Within DFT-HSE06, trigonal Cd2Au2Ba3As4 (P-3m1) (remark: without LO-TO splitting) is found to have a top zone-centre optical mode of 168 cm-1.

Within MACE-MPA-0 (machine-learned potential), SrGeP (P4/nmm) (remark: without LO-TO splitting) is found to have a top zone-centre optical mode of 365 cm-1.

Within rVV10, CSe2 (Cmce) (at 1.5 GPa) (remark: without LO-TO splitting) is found to have a top zone-centre optical mode of 1230 cm-1.

Within PET-MAD-S 1.6 (machine-learned potential), tetragonal Al4NPAs2 (P-42m) (ε_biax = +2% in the (001) plane, all other strains zero) (remark: without LO-TO splitting) is found to have a top zone-centre optical mode of 476 cm-1.

tetragonal Ti2AuAs3 (P-4m2) was studied in DFT-r2SCAN (remark: without LO-TO splitting), where its top zone-centre optical mode equals 250 cm-1.

Within MACE-MPA-0 (machine-learned potential), GdNi2 (Fd-3m) (remark: without LO-TO splitting) is found to have a top zone-centre optical mode of 222 cm-1.

Within PET-OMAD-S (machine-learned potential), Y3Cu2 (Cmmm) (remark: without LO-TO splitting) is found to have a top zone-centre optical mode of 179 cm-1.

Within MACE-MPA-0 (machine-learned potential), L12 Pd3Fe (at p = 5 GPa) (remark: without LO-TO splitting) is found to have a top zone-centre optical mode of 220 cm-1.